First-principles data

Within rev-vdW-DF2, Mn5Si3 in P63/mcm, #193 is found to have a density of states within about 0.4 eV of the Fermi level of 1.127 states/eV per atom.
Pt4GeSi3 in R3m was studied in PBE, where its density of states within about 0.2 eV of the Fermi level equals 0.226 states/eV per atom.
MgCd3Se4 in P3m1, #156 was studied in PBE0@PBE, where its calculated smallest direct gap equals 2.369 eV.
Within PBE, Hf2GeSiO8 in I-4m2, #119 (remark: doubtful: it includes the strain energy of another functional's geometry) is found to have a formation energy of -2.89 eV/atom.